Simulation summary

- rhombohedral Ga2In5P5As2 (R3m), -1.5% (0001) biaxial strain: r2SCAN+D3(BJ)-ATM volume 24 Å³ per atom